* N2H4 on F/Mo(110) at an F precoverage of 10.7 atoms/nm², periodic surface cell of 1.12 square nanometres: rev-vdW-DF2 (remark: the layer has a lower arrangement that the search missed) shortest interfacial N–Mo bond, adsorbate N to surface Mo 2.26 Å, length of the N–H bond in the adsorbed state 1.03 Å, r(N–N) within the adsorbate 1.46 Å
* N2H4 adsorbed on the Mo/N-terminated (001) surface of β-Mo2N: rev-vdW-DF2 shortest interfacial N–Mo bond, adsorbate N to surface Mo 2.28 Å, maximum N-H bond length within the adsorbate 1.04 Å, r(N–N) within the adsorbate 1.47 Å